First-principles data

Compound & Space group & Theory & ΔHf [eV/atom] \\
\hline
trigonal Sc₂TiN₃ & No. 164 & DFT-PBEsol & -2.03 \\
cubic MgTiF₆ & No. 225 & DFT-r2SCAN & -3.76 \\